When rhombohedral Ir4BiSb3Se4 (R3) is calculated with r²SCAN, the directionally averaged hole effective mass (harmonic mean) is 0.389 m_e, the median photon energy hν for optical transitions is 3.492 eV and the mixing enthalpy with respect to P213 IrBiSe and P213 IrSbSe is 4.272 meV atom⁻¹.